Computed values

## release of N,N'-dimethylacetamidinate from adsorbed Al(Me-amd)(CH₃)₂ as Me-amd*, leaving Al(CH₃)₂*, on Al/Co-terminated CoAl(110), Me-amd: N,N'-dimethylacetamidinate
r²SCAN+rVV10//rev-vdW-DF2 results
remark: the same calculation in rev-vdW-DF2 missed its lab check; the barrier may be far too high, as the path may not begin at the reactant's lowest pose; the slab's lower magnetic state isn't used
E_TS − E(gas-phase reactant): -1.83 eV